one added water molecule (whole or as two hydroxyls) in amorphous In-Ga-Zn oxide (In:Ga:Zn = 1:2:1), at a site beside a void where it rests at charge 0 as two hydroxyls, with O bonded to Ga at 1.88 Å, In at 2.18 Å, and O bonded to Ga at 1.90 Å, In at 2.33 Å
functional: r2SCAN
remark: a learned potential made the glass; not checked against measurements, and a related check on crystals missed; one site in one model
energy as two hydroxyls less that as the whole molecule: -0.46 eV

one added water molecule (whole or as two hydroxyls) in amorphous In-Ga-Zn oxide (In:Ga:Zn = 3:2:1), at a site beside a void where it rests at charge 0 as two hydroxyls, with O bonded to In at 2.11 Å, In at 2.14 Å, and O bonded to Zn at 1.99 Å, In at 2.06 Å
functional: HSE06
remark: a learned potential made the glass; not checked against measurements, and a related check on crystals missed; one site in one model
energy as two hydroxyls less that as the whole molecule: -0.35 eV